Computed values

a-Si3N4 with an areal density of 4.3 per nm² for NH2 and 4.3 per nm² for NH, reaction N-H* + Si2Cl6 → N-SiCl3* + SiHCl3, surface cell area 1.16 nm²
functional: r²SCAN+rVV10
remark: not checked against measurements; its edge-sharing tetrahedra may be unusually reactive; one patch of a glass that a learned potential made; the slab has a lower form
energy of the adsorbed products relative to the separated reactants: -1.55 eV
reaction energy to the fully separated products, referenced to the separated reactants: -1.11 eV
reaction energy for desorption of the gaseous product: 0.45 eV

Mo(CO)6 adsorbate on a dried a-SiO2 slab with strained, exposed Si and 1.4 free OH groups/nm², coverage 0.69 × 10¹⁴ cm⁻², molecular state
functional: r²SCAN+rVV10
remark: this method missed its lab check; one small patch, and a learned potential made the glass; the surface is metastable, as it has a lower form
adsorption energy E_ads (negative = exothermic): -0.67 eV